Simulation summary

CaLiN$_2$ (P6$_3$/mmc) was studied in DFT (PBE), where its calculated E$_{gap}$ equals 0.00 eV.